First-principles data

Within r²SCAN, MgZn<sub>2</sub>O<sub>3</sub> [Cc] is found to have a piezoelectric stress coefficient e<sub>33</sub> maximized over crystal orientation of 0.94 C m⁻², a maximum longitudinal piezoelectric strain coefficient of 6.5 pC/N, a maximum shear piezoelectric coefficient d of 11.2 pC/N, an absolute value of the hydrostatic piezoelectric charge coefficient of 0.1 pC/N, an effective g<sub>33</sub> along the optimum direction of 85.3 mV m/N and a largest squared electromechanical coupling coefficient for thickness vibration of 5.3 %.

Ba<sub>3</sub>V<sub>2</sub>O<sub>3</sub>S<sub>4</sub> [P6<sub>3</sub>] was studied in r2SCAN and PBEsol+U, where its piezoelectric stress coefficient e<sub>33</sub> maximized over crystal orientation equals 0.37 C m⁻², its maximum longitudinal piezoelectric strain coefficient equals 6.7 pC/N, its maximum shear piezoelectric coefficient d equals 9.4 pC/N, its absolute value of the hydrostatic piezoelectric charge coefficient equals 0.8 pC/N, its effective g<sub>33</sub> along the optimum direction equals 40.9 mV m/N and its largest squared electromechanical coupling coefficient for thickness vibration equals 0.9 %.

Within r2SCAN+rVV10 and r2SCAN, tin(II) phenylphosphonate (C<sub>6</sub>H<sub>5</sub>O<sub>3</sub>PSn) [Cc] is found to have a piezoelectric stress coefficient e<sub>33</sub> maximized over crystal orientation of 0.28 C m⁻², a maximum longitudinal piezoelectric strain coefficient of 11.5 pC/N, an effective g<sub>33</sub> along the optimum direction of 236 mV m/N, a largest squared electromechanical coupling coefficient for thickness vibration of 4.9 %, a maximum squared thickness-shear coupling factor of 2.7 % and a largest effective e<sub>31</sub> of a substrate-clamped film of 0.13 C m⁻².

Y<sub>3</sub>InO<sub>6</sub> [Cmc2<sub>1</sub>] was studied in r²SCAN, where its piezoelectric stress coefficient e<sub>33</sub> maximized over crystal orientation equals 1.01 C m⁻², its maximum longitudinal piezoelectric strain coefficient equals 7.6 pC/N, its maximum shear piezoelectric coefficient d equals 12.1 pC/N, its absolute value of the hydrostatic piezoelectric charge coefficient equals 4.4 pC/N, its effective g<sub>33</sub> along the optimum direction equals 51.3 mV m/N and its largest squared electromechanical coupling coefficient for thickness vibration equals 3.4 %.

MgCoFe<sub>4</sub>O<sub>8</sub> [R3m] was studied in r2SCAN+U and HSE06, where its piezoelectric stress coefficient e<sub>33</sub> maximized over crystal orientation equals 0.20 C m⁻², its maximum longitudinal piezoelectric strain coefficient equals 0.9 pC/N, its maximum shear piezoelectric coefficient d equals 1.8 pC/N, its absolute value of the hydrostatic piezoelectric charge coefficient equals 0.4 pC/N, its effective g<sub>33</sub> along the optimum direction equals 8.4 mV m/N and its largest squared electromechanical coupling coefficient for thickness vibration equals 0.1 %.

Pr<sub>4</sub>Si<sub>3</sub>S<sub>12</sub> [R3c] was studied in r²SCAN, where its piezoelectric stress coefficient e<sub>33</sub> maximized over crystal orientation equals 1.52 C m⁻², its absolute value of the hydrostatic piezoelectric charge coefficient equals 0.3 pC/N and its effective g<sub>33</sub> along the optimum direction equals 161 mV m/N.

Within r2SCAN+rVV10 and r2SCAN, Ba<sub>2</sub>ScGaS<sub>5</sub> [Cmc2<sub>1</sub>] is found to have a piezoelectric stress coefficient e<sub>33</sub> maximized over crystal orientation of 0.12 C m⁻², a maximum longitudinal piezoelectric strain coefficient of 6.1 pC/N, a maximum shear piezoelectric coefficient d of 10.7 pC/N, an absolute value of the hydrostatic piezoelectric charge coefficient of 1.7 pC/N, an effective g<sub>33</sub> along the optimum direction of 55.6 mV m/N and a largest squared electromechanical coupling coefficient for thickness vibration of 0.2 %.

hexagonal BiPO4 [P3121] was studied in r²SCAN, where its piezoelectric stress coefficient e<sub>33</sub> maximized over crystal orientation equals 1.45 C m⁻², its maximum longitudinal piezoelectric strain coefficient equals 20.6 pC/N, its maximum shear piezoelectric coefficient d equals 41.5 pC/N, its absolute value of the hydrostatic piezoelectric charge coefficient equals 0.0 pC/N, its effective g<sub>33</sub> along the optimum direction equals 82.6 mV m/N and its largest squared electromechanical coupling coefficient for thickness vibration equals 9.3 %.

RbAg3Cd(CN)6 [P312] was studied in r²SCAN, where its piezoelectric stress coefficient e<sub>33</sub> maximized over crystal orientation equals 0.06 C m⁻², its absolute value of the hydrostatic piezoelectric charge coefficient equals 0.0 pC/N and its largest squared electromechanical coupling coefficient for thickness vibration equals 0.4 %.

LaIn(AsO4)2 [I-4] was studied in r²SCAN, where its piezoelectric stress coefficient e<sub>33</sub> maximized over crystal orientation equals 1.28 C m⁻², its maximum longitudinal piezoelectric strain coefficient equals 22.2 pC/N, its maximum shear piezoelectric coefficient d equals 44.3 pC/N, its absolute value of the hydrostatic piezoelectric charge coefficient equals 0.0 pC/N, its effective g<sub>33</sub> along the optimum direction equals 113 mV m/N and its largest squared electromechanical coupling coefficient for thickness vibration equals 5.3 %.

Ca<sub>3</sub>GeS<sub>4</sub> [Pmm2] was studied in r²SCAN, where its piezoelectric stress coefficient e<sub>33</sub> maximized over crystal orientation equals 1.28 C m⁻², its maximum longitudinal piezoelectric strain coefficient equals 11.9 pC/N, its maximum shear piezoelectric coefficient d equals 31.2 pC/N, its absolute value of the hydrostatic piezoelectric charge coefficient equals 2.7 pC/N, its effective g<sub>33</sub> along the optimum direction equals 38.9 mV m/N and its largest squared electromechanical coupling coefficient for thickness vibration equals 2.8 %.

MgCd<sub>2</sub>S<sub>3</sub> [Cmc2<sub>1</sub>] was studied in r²SCAN, where its piezoelectric stress coefficient e<sub>33</sub> maximized over crystal orientation equals 0.48 C m⁻², its maximum longitudinal piezoelectric strain coefficient equals 9.8 pC/N, its maximum shear piezoelectric coefficient d equals 14.3 pC/N, its absolute value of the hydrostatic piezoelectric charge coefficient equals 0.1 pC/N, its effective g<sub>33</sub> along the optimum direction equals 122 mV m/N and its largest squared electromechanical coupling coefficient for thickness vibration equals 3.2 %.